| Crystal | Space group | Method | K0 [GPa] |
|---|---|---|---|
| CoNi₈Pt₄ | C2/m | MACE-MPA-0 (machine-learned potential) | 219 |
| Ge₂La₂Lu₂O | I4/mmm | SevenNet-0 (machine-learned potential) | 75 |
| Cd₄Hg₂SeTe₅ | Cm | Stillinger-Weber (force field) | 44 |
| TaMoCo5Pt | P1 | PET-OMat-S (machine-learned potential) | 233 |